Compound; Space group; Case; Theory; Remark; Result
HfTaGaC; P-3m1, no. 164; In at the Ga position, substituted fraction x = 1/8; DFT-PBEsol; -; near-Fermi-level density of states (DOS, window half-width ≈ 0.4 eV) 0.312 states/eV per atom
V2Ru3; I4/mmm; neutral Ru vacancy (4-fold site), 25-atom cell; DFT-PBEsol; -; near-Fermi-level density of states (DOS, window half-width ≈ 0.4 eV) 0.935 states/eV per atom
MgSc2Pd4Sn; R-3m, no. 166; neutral Sc-on-Pd antisite (next to 3 Mg, 6 Pd, 4 Sc and 1 Sn), supercell size: 32 atoms; DFT-r2SCAN; -; near-Fermi-level density of states (DOS, window half-width ≈ 0.4 eV) 0.485 states/eV per atom
WSi2C3; P3m1, no. 156; Sn at the C position (next to 1 Si and 3 W), dopant: Sn, 16.7%; DFT-HSE06; -; near-Fermi-level density of states (DOS, window half-width ≈ 0.4 eV) 0.235 states/eV per atom
HfAuZn4; Cmmm, no. 65; -; GAM; -; near-Fermi-level density of states (DOS, window half-width ≈ 0.4 eV) 0.356 states/eV per atom
Ge5Te6; C2/m, no. 12; -; HSE03; -; near-Fermi-level density of states (DOS, window half-width ≈ 0.4 eV) 0.472 states/eV per atom
La2Pt2SbP; P3m1, no. 156; neutral Sb vacancy, supercell size: 24 atoms; DFT-r2SCAN; -; near-Fermi-level density of states (DOS, window half-width ≈ 0.4 eV) 0.439 states/eV per atom
CaGa4; I4/mmm, no. 139; -; DFT-r2SCAN; -; near-Fermi-level density of states (DOS, window half-width ≈ 0.4 eV) 0.221 states/eV per atom
Cu3SbSe4; Pmn21; Te substituting for Se (site 1 of 3), 1 in 16; r2SCAN+SOC; -; near-Fermi-level density of states (DOS, window half-width ≈ 0.4 eV) 0.349 states/eV per atom
Y6Se2S3; C2/m, no. 12; -; mBEEF; -; near-Fermi-level density of states (DOS, window half-width ≈ 0.4 eV) 0.569 states/eV per atom
Ag5In2Sn; Pmmm, no. 47; neutral Ag vacancy (site 2 of 4), supercell size: 32 atoms; DFT-PBEsol; doubtful: the k-mesh, or the interpolation on it, may be too coarse; near-Fermi-level density of states (DOS, window half-width ≈ 0.4 eV) 0.332 states/eV per atom
IrO2; P42/mnm; neutral H interstitial, 24-atom cell; DFT-r2SCAN; -; near-Fermi-level density of states (DOS, window half-width ≈ 0.4 eV) 0.440 states/eV per atom
HfTa2Nb3C6; P3m1, no. 156; P at the C position (site 5 of 6), substituted fraction x = 1/24; BEEF-vdW; -; near-Fermi-level density of states (DOS, window half-width ≈ 0.4 eV) 0.304 states/eV per atom
MnFe3Co3Pt; P4mm, no. 99; neutral Co vacancy (next to 6 Co, 2 Fe, 2 Mn and 2 Pt), supercell size: 32 atoms; DFT-PBEsol; not the ground state; "near-Fermi-level density of states (DOS, window half-width ≈ 0.4 eV) 1.256 states/eV per atom; spin polarization near the Fermi level -10.10 %; M_tot per cell 60.63 Bohr magnetons; max. atomic spin moment ms 3.095 Bohr magnetons"
CuZnF5; C2/c, no. 15; Cl at the F position (site 1 of 3), substituted fraction x = 1/20; DFT-PBEsol; "not the ground state; doubtful: the moment doesn't fit the electron count, so bands are partly filled on this k-mesh"; "near-Fermi-level density of states (DOS, window half-width ≈ 0.4 eV) 0.314 states/eV per atom; spin polarization near the Fermi level 25.98 %; M_tot per cell 4.165 Bohr magnetons; max. atomic spin moment ms 0.756 Bohr magnetons"
PdCoO2 delafossite; -; Y at the Pd position, substituted fraction x = 1/7; optB88-vdW; -; near-Fermi-level density of states (DOS, window half-width ≈ 0.4 eV) 0.265 states/eV per atom